Calculated properties

[HSE06@PBE] SnSiO4 (P21/c), (001)-plane biaxial strain: +2.4%: computed bandgap = 3.79 eV
[HSE06] Ge2BiGaTe5 (P3m1), (0001) biaxial strain, ε∥ = -4.5%, ε⊥ = 0: computed bandgap = 0.00 eV
[HSE06] AlB3As4 (P-43m), -1.5% biaxial strain in the (001) plane: computed bandgap = 1.40 eV
[WC] Ru2CrLi (Fm-3m), (001)-plane biaxial strain: -1%: computed bandgap = 0.00 eV
[PBE+D3(BJ)] alpha-quartz silica (P3121), (0001)-plane biaxial strain: +2%: computed bandgap = 5.75 eV; vs lab value: unstrained SiO2 (α-quartz, P3121): band gap 8.9 eV
[PBEsol] AlInCu2O4 (C2/m): computed bandgap = 0.92 eV
[PBEsol] NbHfC2 (R-3m), in the TaNbC2 lattice: computed bandgap = 0.00 eV
[PBEsol] GaZnAu (F-43m): computed bandgap = 0.00 eV
[HSE06] MnSbS2Br (C2/m), spins ferromagnetic: computed bandgap = 1.94 eV
[PBEsol] HfNb3O8 (Pmmm), -0.8% biaxial strain in the (001) plane: computed bandgap = 0.00 eV
[HSE06@PBE] LaAlO3 (Imma), +2.25% shear strain between [100] and [010]: computed bandgap = 5.89 eV; vs lab value: unstrained LaAlO3 (perovskite, R-3c): band gap 5.6 eV
[PBEsol] Sc2SSe2, 2D form: computed bandgap = 1.10 eV